At the LDA level, Ti2PdPtGeSi [Pmm2] (1 + 1 superlattice) shows an E_form of -0.81 eV per atom.